[PBEsol (partly with r²SCAN force constants) + T-matrix and Boltzmann transport] zinc-blende ZnSe (space group F-43m), Ge on Zn's site, charge +2, no free-carrier scattering, 1e20 defects/cm³ (remark: the same calculation in r2SCAN missed its lab check on dopants that give free carriers; the defect's scattering is probably a little low; the change in the bonds probably reaches beyond the atoms calculated): κL reduction at room temperature = 16 %, 1/κ_defective − 1/κ_pristine at room temperature = 10 m K/kW
[PBEsol (partly with r²SCAN force constants) + T-matrix and Boltzmann transport] bixbyite In2O3 (space group Ia-3), interstitial P, charge +5, no free-carrier scattering, 1e20 defects/cm³ (remark: the same calculation in r2SCAN missed its lab check on dopants that give free carriers; the defect's scattering is probably a little low; rough, as an atom is too loosely held to be harmonic): κL reduction at room temperature = 67 %, 1/κ_defective − 1/κ_pristine at room temperature = 160 m K/kW
[r²SCAN + T-matrix and Boltzmann transport] wurtzite BeO, Sb replacing Be, charge state +3, free-carrier scattering neglected, defect concentration 1 × 10²⁰ cm⁻³, directionally averaged (remark: this method missed its lab check on dopants that give free carriers; the defect's scattering is probably a little low; its structure depends on the supercell's size): κL reduction at room temperature = 70 %, 1/κ_defective − 1/κ_pristine at room temperature = 6.7 m K/kW
[r²SCAN + T-matrix and Boltzmann transport] β-Ga2O3 (space group C2/m), interstitial Al, charge state +3, free-carrier scattering neglected, defect concentration 1 × 10²⁰ cm⁻³, directionally averaged (remark: this method missed its lab check on dopants that give free carriers; the defect's scattering is probably a little low; probably a little high, from the phonon mesh): κL reduction at room temperature = 33 %, 1/κ_defective − 1/κ_pristine at room temperature = 27 m K/kW
[HSE06 (partly with r²SCAN force constants) + T-matrix and Boltzmann transport] zinc-blende BP (space group F-43m), W on B's site, neutral, 1 unpaired electron, 1e20 defects/cm³ (remark: the same calculation in r2SCAN missed its lab check; leaves out scattering by the defect's spin or reorientation; rough, as its electronic state depends on the k-points; the force constants are rough): κL reduction at room temperature = 79 %, 1/κ_defective − 1/κ_pristine at room temperature = 7.0 m K/kW